Calculated properties

We ran r2SCAN+rVV10 on Au(100) + 17.8 S/nm² (adsorbed on the bare surface) (1.34 nm² surface cell) (remark: a rebuilt layer, which a real surface needn't reach; from a provisional projection) and found that its mean Au–Au back-bond ICOHP before modification (intact bonds, lifted surface Au bonded to 2 added S) is -0.69 eV and its post-modification mean ICOHP of intact back-bonds to Au, for lifted surface Au bonded to 2 added S is -0.40 eV.